Computed values

compound; space group; theory; result
monoclinic Ba2Ca2Zn2Bi3As; Cm, monoclinic; r2SCAN; "mean distance from Bi to its 2 nearest neighbours 2.859 Å; mean distance from As to its 2 nearest neighbours 2.677 Å"
triclinic BiSbP2S2; P1, triclinic; r2SCAN+D3(BJ); mean distance from Bi to its 2 nearest neighbours 2.644 Å